Simulation summary

Q: What does r²SCAN+rVV10 give for a neutral Se atom on Ge's site in clean Ge(111)-2×2 with adatoms (1.66 nm² cell)?
A: The mean selenium–host bond length at a threefold site in the top atomic layer is 2.51 Å, the mean Se–host bond length with Se two atomic layers below the topmost layer is 2.56 Å and the mean distance from selenium in the sixth atomic layer to its bonded host neighbours is 2.59 Å.